DFT results

crystal; system; functional; remark; ¹⁷O quadrupolar coupling constant C_Q [MHz]
a-InGaZnO4 model prepared by cooling at 270 K/ps; "O atom (bonded to 2 In, 1 Ga and 1 Zn; 3.93 Å from the defect) at interstitial H (charge -1; as H on metal; nearest metals In at 1.7 Å, Zn at 3.0 Å, Ga at 3.2 Å, Zn at 3.4 Å and Zn at 3.5 Å)"; LAK on r2SCAN geometries; "such values missed their lab check; a learned potential made the glass; usually not the lowest form at this charge"; 1.63